Simulation summary

## Si-O scission by HF with HOAc (aqueous, SiO2 modeled as the cluster Si(OSiH3)2(OH)-OSiH3), 1 M pre-complexed etchant, +3 explicit H2O, associative route, alternative to the lowest route found
ωB97M-V/SMD//B3LYP-D4 results
remark: this method missed its lab check
Gibbs energy barrier at 25 °C (largest rise from the reactants or any minimum reached first): 50.1 kJ/mol

## Si-H scission by F⁻(aq) (SiGe model cluster: Si(GeH3)2(OH)-H), 3 added explicit waters, c(etchant) = 1 mol/L, associative path instead of the lowest path located
r2SCAN-D4/SMD//B3LYP-D4 results
remark: this method missed its lab check
Gibbs energy barrier at 25 °C (largest rise from the reactants or any minimum reached first): 69.0 kJ/mol

## aqueous Zr(OH)3-OZr(OH)3 + HF + H3O⁺ reaction (Zr–O cleavage, ZrO2 cluster model), 3 extra explicit H2O, [preassociated etchant] = 1 M, via initial coordination of the entering group to the metal
ωB97M-V/C-PCM//B3LYP-D4 results
remark: this method missed its lab check; the metal has fewer neighbors than in many solids, so may react far more easily than its film; the metal may hold too few waters; ωB97M-V's barriers on metals are below measured ones; forms with a further bridge, which can be much lower, were left out
Gibbs energy barrier at 25 °C (largest rise from the reactants or any minimum reached first): 59.0 kJ/mol
log10 of the Eyring rate per bond in s⁻¹ (25 °C, 1 mol/L of preassociated etchant): 2.5

## aqueous wet-etch step in which HF breaks the Ge-H bond of Ge(GeH3)(OH)2-H (a cluster model for germanium), associative attack at 1 molar etchant, with 3 more water molecules included explicitly
r2SCAN-D4/SMD//B3LYP-D4 results
remark: this method missed its lab check; ωB97M-V's barriers for Ge and SiGe are far above those from measured etch rates
Gibbs energy barrier at 25 °C (largest rise from the reactants or any minimum reached first): 93.1 kJ/mol
log10 of the Eyring rate per bond in s⁻¹ (25 °C, 1 mol/L of etchant): -3.5

## aqueous-phase scission of the gallium–nitrogen bond in GaCl2(H2O)-NH2 (a molecular model for GaN) by HF, microsolvated by 3 extra waters, 1 mol/L etchant, metal binds the entering ligand first
r2SCAN-D4/SMD//B3LYP-D4 results
remark: this method missed its lab check; the metal has fewer neighbors than in many solids, so may react far more easily than its film; the metal may hold too few waters; ωB97M-V's barriers on metals are below measured ones
Gibbs energy barrier at 25 °C (largest rise from the reactants or any minimum reached first): 41.2 kJ/mol
log10 of the Eyring rate per bond in s⁻¹ (25 °C, 1 mol/L of etchant): 5.6

## aqueous-phase breaking of the Si-H bond of SiF3-H by the F⁻ ion, associative attack at 1 molar etchant, with 3 more water molecules included explicitly
r2SCAN-D4/SMD//B3LYP-D4 results
remark: this method missed its lab check
Gibbs energy barrier at 25 °C (largest rise from the reactants or any minimum reached first): 53.6 kJ/mol
log10 of the Eyring rate per bond in s⁻¹ (25 °C, 1 mol/L of etchant): 3.4

## Si–N bond rupture upon H2SO4 attack on the silicon nitride model compound SiF3-N(SiH3)2 in aqueous media, with 3 extra water molecules treated explicitly, 1 mol L⁻¹ preassembled etchant, via an associative pathway
PBE0-D3(BJ)/SMD//B3LYP-D4 results
remark: this method missed its lab check; ωB97M-V's Si-N barriers are far below those from measured etch rates
Gibbs energy barrier at 25 °C (largest rise from the reactants or any minimum reached first): 53.7 kJ/mol
log10 of the Eyring rate per bond in s⁻¹ (25 °C, 1 mol/L of preassociated etchant): 3.4

## aqueous cleavage of the Si-Cl bond of Si(OSiH3)2(OH)-Cl (a cluster model of SiO2 with leftover Cl) by HF, associative attack at 1 molar etchant, with 3 more water molecules included explicitly
ωB97M-V/SMD//B3LYP-D4 results
remark: this method missed its lab check
Gibbs energy barrier at 25 °C (largest rise from the reactants or any minimum reached first): 45.1 kJ/mol
log10 of the Eyring rate per bond in s⁻¹ (25 °C, 1 mol/L of etchant): 4.9
log10 of the second-order Eyring rate constant per bond in L mol⁻¹ s⁻¹ (25 °C, dilute limit): 4.9